Calculated properties

* Hf₂WCr₃ (space group R3̄m): r2SCAN E_form 0.0 eV/atom
* AgCuInF₆ (space group C2/c): r2SCAN E_form -2.1 eV/atom
* Cs2AgGa3F12 (space group R-3m): r2SCAN E_form -2.8 eV/atom
* V₇W₂Mo₂ (space group C2/m): r2SCAN E_form -0.1 eV/atom
* KBaBiO₄ (space group I4mm): r2SCAN E_form -1.8 eV/atom
* SrMg₄In₁₅ (space group P4/mmm): r2SCAN E_form -0.1 eV/atom
* Sc₈GeAs₅ (space group I4̄): r2SCAN E_form -1.3 eV/atom
* Cs2Cd3Cl8 (space group C2/m): r²SCAN+rVV10 E_form -1.7 eV/atom
* K₆CdF₈ (space group Fm3̄m): r2SCAN E_form -2.9 eV/atom
* Y₂Ni₄InGe₃ (space group P4̄m2): r2SCAN E_form -0.6 eV/atom
* La₆NiIn₂ (space group P6̄2m): r2SCAN E_form -0.4 eV/atom
* Ca₃Pd₂Zn₇ (space group R3̄m): r2SCAN E_form -0.4 eV/atom